First-principles data

ordered Cd$_{0.2}$Mg$_{0.1}$Zn$_{0.7}$Te (Pm) / DFT-LDA (remark: doubtful: it includes the strain energy of another functional's geometry) / enthalpy of formation -0.43 eV atom⁻¹
Zr3TaSe8 (P2/m), sheet, 1 layer / optB86b-vdW (remark: doubtful: it includes the strain energy of another functional's geometry) / enthalpy of formation -1.11 eV atom⁻¹
MoGeSi (I4mm) / WC (remark: doubtful: it includes the strain energy of another functional's geometry) / enthalpy of formation -0.37 eV atom⁻¹
ordered In$_{0.25}$Al$_{0.75}$As (I4/mmm) / DFT-LDA (remark: doubtful: it includes the strain energy of another functional's geometry) / enthalpy of formation -0.19 eV atom⁻¹